Simulation summary

With PBE0-D3(BJ), we obtain for the gas-phase reaction ScCl3(AsH3) → ScCl3 + AsH3 (remark: not checked against measurements) a bond dissociation enthalpy at 298 K of 78.5 kJ/mol and a reaction entropy at 298 K and 1 bar of 135 J/(mol K).

With ωB97M-V//ωB97X-D3(BJ), we obtain for gaseous Si(OMe)3(OiPr) (name: isopropoxytrimethoxysilane) a O 2p share of the orbital emptied by vertical ionization of 70 %, a C 2p share of the orbital emptied by vertical ionization of 19 %, a H 1s share of the orbital emptied by vertical ionization of 7 % and a root-mean-square radius of the orbital emptied by vertical ionization of 2.0 Å.

Calculations on the breaking of the Si-C bond by H2O attack on Si(CH3)3-CH3 (a molecular model of low-k organosilicate) in aqueous media (3 further explicit waters, in pure water, dissociative path) with B3LYP-D4/C-PCM (remark: this method missed its lab check) yield a Gibbs energy rise at 25 °C (between the two points that set ωB97M-V's barrier) of 213.0 kJ/mol.

Calculations on cyclo[C(CH2CH3)(O)CHCHCHCHCH]* → CH3CH2C(O)CHCHCHCHCH* on Mo(110) with rev-vdW-DF2 yield a C-C distance in the transition state (breaking bond) of 2.02 Å, a magnitude of the transition state's imaginary frequency (rigid slab) of 261 cm-1, a net Bader charge on the adsorbate in the transition state of -1.76 e and a zero-point correction to the forward barrier of -0.07 eV.